crystal  functional  minimum Ge-Ge separation [Å]
Σ13 (431)[-111] symmetric tilt grain boundary in diamond-cubic Ge  r2SCAN  2.39